DFT results

crystal; symmetry; case; method; remark; result
Ni2Si; Fm-3m; (110) surface, 5.6 Å film; r²SCAN; -; density of states within about 0.2 eV of the Fermi level 0.353 states/eV per atom
Cd2Se2Te3Zn3; R3m; (11-20) surface, 8.7 Å film; Stillinger-Weber (force field); -; surface energy 0.7 J/m2
Al2NiZn; P21/m; (100) surface, 6.2 Å film; MACE-MPA-0 (machine-learned potential); -; surface energy 1.1 J/m2
pyrite-type MgTe2; -; (111) surface, 8.2 Å film; LAK; -; work function 4.9 eV
B1 PbS; -; (001) surface, 14.7 Å film; LAK; doubtful: it includes the strain energy of another functional's geometry; surface energy 0.2 J/m2
Al4CuZn; I422; (100) surface, 12.4 Å film; GGA-PBE; -; surface energy 1.0 J/m2
wurtzite CdSe; P63mc; neutral H interstitial, 36-atom cell, Se-rich; GGA-PBEsol; -; defect formation energy 1.6 eV
AlGaInN3; P21; (001) surface, 9.8 Å film; PBE0@PBE; -; calculated band gap 3.5 eV